First-principles data

LiVO3 (C2/m)
functional: HSE06, on the structure from r2SCAN+rVV10, of the electrons alone, at long wavelengths
n_HSE06: 1.991
birefringence Δn calculated with HSE06: 0.362

n = 2 Ruddlesden–Popper Sr3Ti2O7
functional: HSE06, on the structure from r2SCAN, of the electrons alone, at long wavelengths
n_HSE06: 2.121
birefringence Δn calculated with HSE06: 0.026

CsNb2O5(OH) (Cc)
functional: HSE06, on the structure from r2SCAN, of the electrons alone, at long wavelengths
n_HSE06: 1.979
birefringence Δn calculated with HSE06: 0.040

KNO3 (Pmmn)
functional: HSE06, on the structure from r2SCAN, of the electrons alone
n_HSE06: 1.509
birefringence Δn calculated with HSE06: 0.211
observed: KNO3 (Pnma): refractive index = 1.335 (at 589 nm, lower of two listed indices); KNO3 (orthorhombic nitre, Pnma): size of the birefringence = 0.17 (at 589 nm)